Computed values

trigonal Au4 Ir1 Pd11 Sb6 Sn10 (P-3m1, no. 164) by LDA → net moment 0.0 μB per atom
triclinic Ca18 Mg5 O24 Pt1 (P1, no. 1) by PBE0 → net moment 0.0 μB per atom